the gas-phase ion-pair formation e⁻ + IrMe(CO)4 → IrMe(CO)3⁻ + CO⁺ + e⁻ by ωB97M-V//ωB97X-D3(BJ) (remark: not checked against measurements) -> thermochemical threshold at 0 K 13.86 eV